According to DFT-r2SCAN, Ca3 Pt9 Sc7 [No. 160] has a shear elastic modulus of 39 GPa and a modulus of elasticity of 104 GPa.
According to r2SCAN+rVV10, Ba1 Pb1 Se1 Te1 [No. 99] has a shear elastic modulus of 14 GPa and a modulus of elasticity of 36 GPa.
According to r2SCAN+rVV10, Al3 Br2 Li3 Sb2 Te2 [No. 115] has a shear elastic modulus of 16 GPa and a modulus of elasticity of 41 GPa.
At the DFT-r2SCAN level, B2 Cd2 Rh5 Si1 [No. 127] shows a shear elastic modulus of 90 GPa and a modulus of elasticity of 237 GPa.